Simulation summary

Compound  Space group  Case  Method  Remark  Result
In3S4  #227  relaxed using the r2SCAN functional  r2SCAN + Boltzmann transport with a constant mean free path  this method missed its lab check  low-field Hall coefficient R0 at T = 295 K -8.96 ×10⁻¹⁰ m³/C
TiPdGe  #62  after r2SCAN structural relaxation, unit cell with b < a < c  HSE06 + Boltzmann transport with a constant mean free path  the same calculation in r2SCAN missed its lab check; its Fermi surface is small, so slight doping could change this greatly; this method found a gap on its coarse mesh, which may be false  ordinary Hall coefficient for B ∥ a and ωcτ ≪ 1 at 295 K (RH < 0 for electrons) 59.2 ×10⁻¹⁰ m³/C; low-field ordinary Hall constant at 295 K for a field applied along the b direction (positive if hole-like) 128 ×10⁻¹⁰ m³/C; ordinary part of the weak-field Hall coefficient at 295 K for H//c (RH < 0 if electron-like) 56.1 ×10⁻¹⁰ m³/C; orientationally averaged weak-field ordinary Hall coefficient at 295 K 81.1 ×10⁻¹⁰ m³/C
SrOs2P2  I4/mmm  r2SCAN structure  HSE06 + Boltzmann transport with a constant mean free path  the same calculation in r2SCAN missed its lab check  ordinary Hall coefficient for B ∥ a and ωcτ ≪ 1 at 295 K (RH < 0 for electrons) 4.95 ×10⁻¹⁰ m³/C; ordinary part of the weak-field Hall coefficient at 295 K for H//c (RH < 0 if electron-like) -5.70 ×10⁻¹⁰ m³/C; orientationally averaged weak-field ordinary Hall coefficient at 295 K 1.40 ×10⁻¹⁰ m³/C
Hf3Ni2Si3  Cmcm  r2SCAN structure, axes a < b < c  LAK + Boltzmann transport with a constant relaxation time  the same calculation in r2SCAN missed its lab check on Hall coefficients for a constant mean free path  ordinary Hall coefficient for B ∥ a and ωcτ ≪ 1 at 295 K (RH < 0 for electrons) -1.54 ×10⁻¹⁰ m³/C; low-field ordinary Hall constant at 295 K for a field applied along the b direction (positive if hole-like) 2.48 ×10⁻¹⁰ m³/C; ordinary part of the weak-field Hall coefficient at 295 K for H//c (RH < 0 if electron-like) 7.00 ×10⁻¹⁰ m³/C; orientationally averaged weak-field ordinary Hall coefficient at 295 K 2.65 ×10⁻¹⁰ m³/C
NaMo6Se8  R-3  r2SCAN structure  HSE06 + Boltzmann transport with a constant mean free path  the same calculation in r2SCAN missed its lab check  ordinary Hall coefficient for B ∥ a and ωcτ ≪ 1 at 295 K (RH < 0 for electrons) 17.0 ×10⁻¹⁰ m³/C; ordinary part of the weak-field Hall coefficient at 295 K for H//c (RH < 0 if electron-like) 12.0 ×10⁻¹⁰ m³/C; orientationally averaged weak-field ordinary Hall coefficient at 295 K 15.3 ×10⁻¹⁰ m³/C
Sc4Ir7Ge6  #229  relaxed using the r2SCAN functional  r2SCAN + Boltzmann transport with a constant relaxation time  this method missed its lab check on Hall coefficients for a constant mean free path  low-field Hall coefficient R0 at T = 295 K -2.56 ×10⁻¹⁰ m³/C
BaCu4As2  R-3m  r2SCAN structure  HSE06 + Boltzmann transport with a constant relaxation time  the same calculation in r2SCAN missed its lab check on Hall coefficients for a constant mean free path  ordinary Hall coefficient for B ∥ a and ωcτ ≪ 1 at 295 K (RH < 0 for electrons) -15.6 ×10⁻¹⁰ m³/C; ordinary part of the weak-field Hall coefficient at 295 K for H//c (RH < 0 if electron-like) 18.9 ×10⁻¹⁰ m³/C; orientationally averaged weak-field ordinary Hall coefficient at 295 K -4.07 ×10⁻¹⁰ m³/C
tungsten diarsenide  #12  crystal structure from r²SCAN, cell edges b, c, a in order of increasing length  r2SCAN + SOC + Boltzmann transport with a constant relaxation time  the same calculation in r2SCAN missed its lab check on Hall coefficients for a constant mean free path; a component's sign depends on the scattering that is assumed; so anisotropic that a polycrystal's value can lie far from the mean  orientationally averaged weak-field ordinary Hall coefficient at 295 K -0.542 ×10⁻¹⁰ m³/C